formula; space group; case; functional; remark; result
zincblende GaSb; F-43m, no. 216; point defect Cd(Ga); r2SCAN+rVV10 with HSE06 band edges; this method missed its lab check; "upper limit of the stable charge-state range 0.00 e; q_min (lowest stable charge state) -1 e"
baddeleyite-type HfO2; -; Lu(Hf)–V(O) pair, in its lowest form at each charge; r2SCAN; "the supercell may bias an open shell's anisotropy; not checked against measurements"; "lowest eigenvalue of the elastic dipole tensor in charge state 0 (positive for lattice expansion) 2.0 eV; second-largest principal component of the elastic dipole tensor for charge state 0 (positive if the defect expands the lattice) 2.5 eV; largest principal value of the elastic dipole tensor in charge state 0 (positive for lattice expansion) 5.2 eV"
wurtzite GaN; P63mc; interstitial Fe, charge +3, 5 unpaired electrons, no free-carrier scattering, 1e20 defects/cm³, averaged over directions; HSE06 (partly with r2SCAN force constants) + T-matrix and Boltzmann transport; "the same calculation in r2SCAN missed its lab check on dopants that give free carriers; the defect's scattering is probably a little low; leaves out scattering by the defect's spin or reorientation"; lattice thermal conductivity at room temperature with defect scattering from force-constant changes only (defect mass neglected) 101 W m⁻¹ K⁻¹
otherwise bare Si(001) 2×1 surface whose outermost layer is Ge; -; "reaction CH2CH(CH3)2* → H* + CH2C(CH3)2(g) (β-hydride elimination; the group's β H atom goes to a surface Ge atom that is two bonds from its site) at the two atoms of one dimer (Ge-CH2CH(CH3)2 and Ge-H), 2.36 nm² cell"; r2SCAN+rVV10; "a state with two lone dangling bonds may have a lower, spin-polarized form; its k-points omit Γ, so the gap may be too wide"; "slab HOMO energy vs. vacuum after reaction (any gas-phase product removed) -5.24 eV; vacuum-referenced LUMO level of the slab after the step and desorption of any gaseous product -4.42 eV"
amorphous SiO2 with a surface OH density of 4.1 nm⁻²; -; "band of the C-C stretch of CH3 bonded to C (mixed with the N-C stretch of CH3 bonded to N; N-C stretch of CH2 bonded to C and N; the higher in wavenumber of 2 such; one mode per cell) at the reacting site after the step O-H* + (O)2Hf(NEtMe)2* → (O)3Hf(NEtMe)* + HNEtMe (earlier: Hf(NEtMe)4 binds at O-H and loses NEtMe as HNEtMe, then the grafted group loses NEtMe as HNEtMe to another O-H), 1.5 nm² cell"; PBEsol; "not checked against measurements; one small patch, and a learned potential made the glass; the product may have lower forms"; infrared intensity per cell for polarization perpendicular to the surface 87 km/mol
Hf0.5Zr0.5O2 (polar orthorhombic Pca2₁) doped with Pr on 6.25% of the cation sublattice and charge-balanced by vacancies on 1.56% of O sites; -; stress-free, one quasi-random Hf15Zr15Pr2O63 cell, lowest unconstrained path found for polarization reversal in 32 formula units; r2SCAN+rVV10; not checked against measurements; ferroelectric switching energy barrier 41.3 meV per formula unit
HfSiO4; I4_1/amd, no. 141; F(O)–La(Hf) pair, charge 0; r2SCAN; "such values missed their lab check, which had only other elements; the frozen core may make Hf's shifts 10 to 20% too large"; Hf 4f initial-state CLS (binding-energy scale, perfect-crystal reference) of one atom at a distance of 3.0 Å from the defect centre 0.29 eV
cerium-doped wurtzite Zn0.67Mg0.33O (4.17% of the cation sites) with 4.17% compensating cation vacancies; -; stress-free, one quasi-random Zn28Mg16Ce2O48 cell, uniform polarization reversal through the layered hexagonal structure; PBEsol; "the same calculation in r2SCAN+rVV10 missed its lab check; real films switch at far lower fields"; "intrinsic Ec from the steepest slope of the path (forward) 7.8 MV/cm; intrinsic Ec from the steepest slope of the path (backward) 9.8 MV/cm"